First-principles data

With r²SCAN+rVV10, we obtain for PtWSe₄ (P2₁/m, monoclinic) a calculated bandgap energy of 0.00 eV.

Calculations on YGa₃Ge (P1̄, triclinic) with r²SCAN yield a calculated bandgap energy of 0.00 eV.